{"compound": "InAlP2", "space_group": "P-4m2", "system": "arsenic interstitial defect", "method": "HSE06", "distance between As and its nearest neighbor P in the +3 charge state [Å]": 2.40, "distance between As and its nearest neighbor P in the +1 charge state [Å]": 2.31, "distance between As and its nearest neighbor P in the 0 charge state [Å]": 2.27, "distance between As and its nearest neighbor Al in the -1 charge state [Å]": 2.32}